| crystal | symmetry | case | theory | E_vac − E_CBM [eV] |
|---|---|---|---|---|
| Re2SSe2Te | P-1, #2 | free-standing 2D crystal, 1L | HSE06+D3 | 3.7 |
| CaHSBr (11-20) surface | P63mc, #186 | film thickness 8.7 Å | DFT (PBEsol) | 2.3 |
| Cs2NaVO4 (010) surface | P21/m, #11 | film thickness 15.3 Å | DFT (PBEsol) | 1.7 |
| Ni4ZnO5 | - | (001) slab, t_film ≈ 7 Å, surface ∥ parent {110}_cubic, outermost Ni → Fe | PBEsol+U | 3.9 |
| NaH3ZnO3 | P42bc | (110) surface, 7.6 Å film | r2SCAN meta-GGA | 2.7 |
| TaMoSe4 | Cm, #8 | free-standing 2D crystal, 1L | r²SCAN+D3(BJ) | 5.2 |
| Ba2H3I | P-3m1 | (11-20) surface, 8.9 Å film | HSE06 hybrid DFT | 0.9 |
| Hg2SeTe (100) surface | Pmn21, #31 | film thickness 13.4 Å | PBEsol+D3 | 4.7 |